According to DFT-HSE06, K₂ZrTaO₆ [Fm3̄m] (+2.25% biaxial strain in the (001) plane) has a volume of 14.1 Å³/atom.
According to rev-vdW-DF2, LiH₃N₃C₃Se₃Cl [R3m] (at 8 GPa) has a volume of 14.3 Å³/atom.
At the MACE-MPA-0 (machine-learned potential) level, NbAl₅ [R32] shows a volume of 15.8 Å³/atom.
At the DFT-PBEsol level, Cd₂GeSe₄ [P1] (remark: doubtful: it relaxed to a cell whose proportions differ from the given one's by over 8%) shows a volume of 27.0 Å³/atom.
According to PET-OMat-S (machine-learned potential), W3VCrN5 [R3m] (at 3 GPa) (remark: not the ground state) has a volume of 9.6 Å³/atom.
According to DFT-r2SCAN, MoCu₂B₄ [Immm] (+2.25% uniaxial strain along [010]) has a volume of 9.0 Å³/atom.
At the DFT-PBEsol level, Ag2CuSn [Fm-3m] shows a volume of 17.0 Å³/atom.
According to AM05, Ca₃GeO₅ [P4̄3m] has a volume of 14.4 Å³/atom.